{"formula": "rhombohedral SnIn₂ZnF₆", "sg": "R3̄", "xc": "r²SCAN", "electron band mass [m0]": 0.53}
{"formula": "cubic AlMg₃", "sg": "Pm3̄m", "xc": "r²SCAN", "λ_dip (reflectance) [nm]": 660, "reflectance R(λ_dip) [%]": 82}
{"formula": "hexagonal In₂ZnS₄", "sg": "P3̄m1", "xc": "r2SCAN+rVV10 shifted to the HSE06 gap", "theoretical absorption edge offset above Eg [eV]": 0.22, "photon energy at which the direct absorption coefficient reaches 10 μm⁻¹ [eV]": 3.18, "direct-transition absorption coefficient α(589 nm) [per μm]": 1.3, "ideal PCE at 0.5 μm absorber thickness (direct transitions only) [%]": 21.5}
{"formula": "PtS2", "sg": "P63mc", "xc": "r2SCAN+rVV10", "mean Pt Bader volume [Å3]": 15.8, "mean S Bader volume [Å3]": 21.0}
{"formula": "trigonal VTiGeC", "sg": "P3̄m1", "xc": "r²SCAN", "density of states at the Fermi level [per eV per atom]": 0.36}
{"formula": "rhombohedral CuPmPBr", "sg": "R3̄m", "xc": "HSE", "remark": "4f levels left out", "theoretical minimum vertical gap between the valence and conduction bands [eV]": 1.81}
{"formula": "monoclinic ScMnMgS₄", "sg": "C2/c", "xc": "r²SCAN", "average Bader charge of Mg [e]": 1.68, "average Bader charge of Mn [e]": 1.37, "average Bader charge of Sc [e]": 1.90, "average Bader charge of S [e]": -1.24}
{"formula": "monoclinic C₃H₁₀BF₄N", "sg": "P2₁/m", "xc": "r2SCAN+rVV10", "ΔE(VB1–VB2) [eV]": 0.00}
{"formula": "orthorhombic Ga₃Cu₅La₂", "sg": "Ibam", "xc": "r²SCAN", "Cu–Ga nearest-neighbor distance [Å]": 2.44, "Cu–Cu nearest-neighbor distance [Å]": 2.47, "La–Cu nearest-neighbor distance [Å]": 3.18}
{"formula": "orthorhombic Ag₂AsSe₃", "sg": "Imm2", "xc": "r2SCAN+rVV10", "V/N [Å3/atom]": 25.2}
{"formula": "monoclinic AuSb₂As₂", "sg": "C2/m", "xc": "r2SCAN+rVV10", "V/N [Å3/atom]": 23.6}
{"formula": "triclinic PuBeLaN₃", "sg": "P1̄", "xc": "r²SCAN", "total magnetic moment per atom [μ_B/atom]": 0.67}